compound, case, theory, remark, weakening of adsorption relative to the clean surface (positive if weaker) [eV]
HCOO adsorbed on Mo(321) with a precoverage of 3.0 (CH3)3CN nm⁻², slab area 1.67 × 10⁻¹⁴ cm² per cell, RPBE//rev-vdW-DF2, "the same calculation in rev-vdW-DF2 missed its lab check on clean surfaces; the layer rearranges into a higher form than its reference, and a lower one may exist; the layer has a lower arrangement that the search missed; the search may have missed a lower arrangement of the layer; the clean surface's cell may differ in width", 0.77
adsorbed SiH3Cl on the silicon-terminated (10-12) surface of TaSi2 already bearing 3.9 N(CH3)2 per square nanometer, slab area 1.53 × 10⁻¹⁴ cm² per cell, RPBE//rev-vdW-DF2, the same calculation in rev-vdW-DF2 missed its lab check on clean surfaces; a pose with a barely broken bond is lower; an adsorbed state may be short-lived; it may split as it lands; it binds differently on the clean surface, 0.41
Ir(C2H4)2Cp adsorbed on Ir(111) precovered with 5.6 NH per nm², slab area 1.61 × 10⁻¹⁴ cm² per cell, rev-vdW-DF2, this method missed its lab check on clean surfaces; the search may have missed a lower arrangement of the layer; it binds differently on the clean surface, 0.16
"Ni(CH2CHCH2) at Ni-terminated Ni2Si(100) (δ phase, b < a < c axis convention) precovered by 8.6 SiCl per nm²", slab area 1.05 × 10⁻¹⁴ cm² per cell, RPBE//rev-vdW-DF2, the same calculation in rev-vdW-DF2 missed its lab check on clean surfaces; the layer rearranges into a lower form than its reference; it binds differently on the clean surface, 1.52